At the SOGGA level, Ru₃RhAl₄(110) surface (P4/mmm) (4.2 Å film) shows a work function of 4.8 eV.